DFT results

HSE06 hybrid DFT run on ferroelectric orthorhombic HfO2, V_O center, charge -1, spin 1/2, on the O site with 4 Hf at a mean 2.18 Å, about C1 symmetry, nucleus: O with 3 Hf at 2.01 to 2.18 Å, 2.18 Å from the atom with the most spin (remark: the electron may be partly the host's own) finished: PAW-sphere p spin population of the atom = 0.016 electrons
HSE06 hybrid DFT run on α-quartz SiO2, As_Si–H_i complex, charge +1, spin 1/2, about C1 symmetry, nucleus: O with 2 Si at 1.60 to 1.61 Å, 4.13 Å from the atom with the most spin (remark: this charge is never the stable one) finished: PAW-sphere p spin population of the atom = 0.011 electrons
HSE06 hybrid DFT run on corundum (Al2O3), Cl_O–V_Al complex, charge -1, spin 1/2, about C1 symmetry, nucleus: O with 4 Al at 1.85 to 2.08 Å, 2.31 Å from the atom with the most spin finished: PAW-sphere p spin population of the atom = 0.098 electrons
HSE06 hybrid DFT run on beta-Si3N4 in P63/m, Ge_N center, charge +2, spin 1/2, on the N site with 3 Si at a mean 1.73 Å, about C1 symmetry, nucleus: N with 3 Si at 1.71 to 1.74 Å, 2.95 Å from the atom with the most spin (remark: this charge is never the stable one) finished: PAW-sphere p spin population of the atom = 0.051 electrons